Simulation summary

| compound | functional | remark | out-of-plane static dielectric constant of the film |
|---|---|---|---|
| cubic SrF2(110)/hexagonal Ti(10-11) | r2SCAN+rVV10 | this method missed its lab check | 6.42 |
| cubic ZrO2(111)/cubic CoSi2(111) | r2SCAN+rVV10 | it rests on a soft mode; this method missed its lab check | 37.4 |
| pyrochlore-type La2Zr2O7(110)/face-centered cubic Rh(110) | r2SCAN+rVV10 | this method missed its lab check | 28.0 |
| orthorhombic CaZrO3(010)/cubic CoSi2(110) | r2SCAN+rVV10 | it rests on a soft mode; this method missed its lab check | 47.3 |